Computed values

- InGaZnO₄ (amorphous, quench rate = 3 K/ps), O atom (neighbours Ga at 1.93 Å (which has 4 O), Zn at 1.93 Å (4 O), In at 2.10 Å (5 O), Zn at 2.34 Å (5 O); H at 2.04 Å; 1.78 Å from the defect) at an O vacancy holding one H (charge -1; as H on metal; the missing O was bonded to 1 In, 1 Ga and 2 Zn; nearest metals Ga at 1.2 Å, Ga at 1.7 Å, Ga at 2.8 Å, Zn at 3.0 Å and In at 3.3 Å): DFT-r2SCAN (remark: such values missed their lab check; a learned potential made the glass; it may ionize in a larger cell; metals trap two of the electrons, and in HSE06 such forms are almost never as stable as charge +1) quadrupole coupling C_Q of ¹⁷O 3.96 MHz, field-gradient asymmetry η 0.67
- gaseous AsO2Br, name: bromodioxoarsenic: ωB97X-D3(BJ) As-O distance (center to ligand) 1.597 Å, As-Br distance 2.257 Å, Br-As-O angle 113 degrees, O-As-O angle 134 degrees
- a-SiO₂ with an OH site density of 4.1 sites/nm², reaction O-[C3H9Si]* + InCp → O-In* + [C3H9Si]C5H5 (InCp = (cyclopentadienyl)indium) at a full inhibitor layer of (dimethylamino)trimethylsilane (bound by SiMe3(NMe2) + H* → SiC3H9* + C2H7N; 2.8 per nm²), A = 1.45 nm² per cell: optB88-vdW//r2SCAN+rVV10 (remark: not checked against measurements; one patch of a glass that a learned potential made; the slab has a lower form) transition-state energy (relative to the separated reactants) 1.85 eV, activation barrier (from the adsorbed state) 2.43 eV, reaction energy (from the separated reactants to the adsorbed products) 0.64 eV, reaction energy (from the separated reactants to the separated products) 1.30 eV
- parallel bilayer of ZrS2 on H-MoTe2 midway between AbA BcA and AbA CaB stacking, registry given bottom first, anions in caps, strained to a shared lattice constant a: r2SCAN+rVV10 (remark: not checked against measurements; rough, as the gap is nearly or fully closed) energy relative to AbA BcA stacking 27.54 meV per unit cell, interlayer spacing between the facing atomic planes 3.392 Å, electrostatic potential step (vacuum above minus below) -269.2 mV
- silicon-I, Hf interstitial defect (Hfᵢ), charge +1, spin 3/2, about Td symmetry, nucleus: Si with 4 Si at 2.35 to 2.36 Å, 6.1 Å from the atom with the most spin, mean of 24 alike: r2SCAN on HSE06 geometries (remark: the isotropic part lacks core polarization) isotropic ²⁹Si hyperfine coupling a -2.79 MHz, axial ²⁹Si hyperfine coupling b (A∥ = a + 2b) -0.33 MHz
- N dopant at the O site of amorphous In-Ga-O with cation ratio In:Ga = 1:2, at an O site originally bonded to Ga at 1.79 Å, Ga at 1.83 Å: HSE06 (relaxed in HSE06) (remark: a learned potential made the glass; not checked against measurements, and a related check on crystals missed; one site in one model) transition level below conduction band (+1/0) 0.83 eV, transition level below conduction band (0/-1) 1.04 eV, transition level above valence band (+1/-1) 2.15 eV, transition level above valence band (+1/0) 2.26 eV, transition level above valence band (0/-1) 2.05 eV
- amorphous Hf2Si2O5N2, reaction Hf-O + HF → Hf-F + H-O of one molecule with one Hf-O bond, at one 1.96 Å bond picked for a low product, with the attacked Hf bonded to 6 O, and the leaving O to 2 Hf at an angle of 147° to the bond: PBE0-D3(BJ) on r2SCAN+rVV10 geometries (remark: a learned potential made the glass) calculated gap of the cell at Γ (before the molecule comes) 4.85 eV
- HfZrO₄ (HZO) [Pc], Al–C defect pair (AlHf–CO), alloy with ordered site occupancies, energetically preferred defect structure taken separately for each charge: DFT-r2SCAN (remark: the supercell may bias an open shell's anisotropy; not checked against measurements) lowest principal value of the elastic dipole (positive if it expands the crystal) (charge 0) 0.3 eV, middle principal value of the elastic dipole (positive if it expands the crystal) (charge 0) 7.0 eV, highest principal value of the elastic dipole (positive if it expands the crystal) (charge 0) 11.9 eV
- sublimation 1/2 Zn2(C14H25N2Si)2(Me)2(s) → ZnC15H28N2Si(g) (C14H25N2Si has SMILES CC(C)C(C)(C)[Si](C)(C)[N-]Cc1ccccn1), molecular solid, space group: P21/c, formula units per primitive cell: 2: r2SCAN-D4//rev-vdW-DF2 (remark: the same calculation in rev-vdW-DF2 missed its lab check on differences between like compounds) static sublimation energy (no vibrations) 140.8 kJ/mol, sublimation enthalpy at 298 K (estimated as the static energy minus 2RT) 135.8 kJ/mol
- amorphous indium zinc oxide with an atomic In:Zn ratio of 1:1, O atom (neighbours Zn at 1.92 Å (which has 4 O), In at 2.18 Å (6 O), In at 2.23 Å (5 O), In at 2.38 Å (3 O); 3.76 Å from the defect) at an O vacancy (charge 0; the missing O was bonded to 2 In and 1 Zn; nearest metals In at 1.7 Å, Zn at 2.0 Å, In at 2.2 Å, In at 3.1 Å and Zn at 3.8 Å), 1 eV broadening, energies calibrated against the measured ZnO peak: r2SCAN with half a core hole (remark: not checked against measurements; a learned potential made the glass) peak cross-section of the O K-edge absorption (1st of 4 peaks) 1.14 Mb, peak cross-section of the O K-edge absorption (2nd of 4 peaks) 0.98 Mb, peak cross-section of the O K-edge absorption (3rd of 4 peaks) 0.76 Mb, peak cross-section of the O K-edge absorption (4th of 4 peaks) 0.66 Mb
- bare monoclinic WO3(001), ordered monolayer of the alcohol C18H38O (R-OH → RO* + H*, R = octadecyl, H* on a surface anion), 3.69 molecules per nm², 2 per cell: r2SCAN+rVV10 on rev-vdW-DF2 geometries (remark: not checked against measurements; protons moved, so the layer isn't quite the equation's product) reaction energy per molecule (from the uncoated surface and the gas, negative if favourable) -2.76 eV
- reaction of adsorbed IrCl₃ with adsorbed SiCl₃ to give adsorbed IrCl₂ and SiCl₄ on silicon-terminated IrSi(011) (lattice constants b < a < c): harmonic transition-state theory on r2SCAN+rVV10//rev-vdW-DF2 (remark: the same calculation in rev-vdW-DF2 missed its lab check on barriers; a bond is so stretched that an adsorbate may be little more than its pieces; the barrier may be far too high, as the path may not begin at the reactant's lowest pose; the path may not begin at the reactant's pose; further bonds break past the saddle) log10 of the forward rate constant in s⁻¹ (200 °C, per site at unit coverages) -6.3, log10 of the forward rate constant in s⁻¹ (300 °C, per site at unit coverages) -3.1, log10 of the forward rate constant in s⁻¹ (400 °C, per site at unit coverages) -0.8